Calculated properties

crystal; symmetry; system; method; result
Ca2FP; Pmmn; +1% (001) biaxial strain; hybrid DFT (HSE06); "distance from fluorine to the furthest atom in its first coordination sphere 2.458 angstrom; relative change in the (001) interplanar spacing -0.807 %"
FePtAl2; P4/mmm; -; MACE-MPA-0 (machine-learned potential); ΔHf -0.71 eV/atom